Simulation summary

compound & symmetry & functional & result \\
\hline
trigonal K₂PtC₆N₆ & P-31m & r²SCAN + SOC & VB spin splitting 0.00 meV; coefficient α of the SOC-induced valence-band spin splitting 0.00 eV Å; SOC-induced conduction-band spin splitting 0.00 meV; CB spin-splitting coefficient α 0.00 eV Å \\
monoclinic C₁₃H₁₄Cl₂N₂Zn & P2₁/m & r²SCAN + SOC & VB spin splitting 0.00 meV; coefficient α of the SOC-induced valence-band spin splitting 0.00 eV Å; SOC-induced conduction-band spin splitting 0.00 meV; CB spin-splitting coefficient α 0.00 eV Å \\
orthorhombic TiAg₂Tl₂Se₄ & C222 & r²SCAN + SOC & VB spin splitting 15 meV; SOC-induced conduction-band spin splitting 140 meV; CB spin-splitting coefficient α 0.54 eV Å \\
orthorhombic VRbO₃ & Pbcm & r²SCAN + SOC & VB spin splitting 0.00 meV; coefficient α of the SOC-induced valence-band spin splitting 0.00 eV Å; SOC-induced conduction-band spin splitting 0.00 meV; CB spin-splitting coefficient α 0.00 eV Å \\